DFT results

We ran PBEsol + Kubo-Greenwood on Ti randomly substituted for Mo in molybdenum (Im-3m) (12.0 per 100 lattice sites, atoms at rest, averaged over directions) and found that its residual electrical resistivity is 9.1 uOhm cm and its residual electrical resistivity normalized by defect concentration is 0.76 μΩ cm per % of sites.

We ran LDA + Kubo-Greenwood on PBEsol geometries on Br randomly substituted for Al in aluminium (Fm-3m) (5.8 per 100 lattice sites, atoms at rest, averaged over directions) (remark: the lattice partly rebuilt itself on relaxing; a cell changed shape, which a film might not allow) and found that its residual electrical resistivity is 23.6 uOhm cm and its residual electrical resistivity normalized by defect concentration is 4.1 μΩ cm per % of sites.